{"formula": "F on O's site in amorphous InGaZnO4 (cooled at 270 K/ps)", "case": "mean over sites", "xc": "HSE06 (relaxed in HSE06)", "remark": "a learned potential made the glass; not checked against measurements; some of its traps are shallow in r2SCAN, and may ionise in a larger cell", "transition level (1-/1+) below E_c [eV]": -0.56}